DFT results

N2RuW (P3m1), external pressure of 10 GPa | DFT-PBEsol | volume per atom 9.7 Å3/atom
Cd4HgS2Te3 (Cm) | Stillinger-Weber (force field) | volume per atom 30.0 Å3/atom